{"compound": "monoclinic La5Lu3Hf8O28", "space_group": "C2", "method": "r2SCANh", "magnetic moment [μ_B/atom]": 0.00}
{"compound": "tetragonal Cs2HgPdI6", "space_group": "I4/mmm", "method": "r2SCAN+rVV10", "E_form [eV/atom]": -0.92}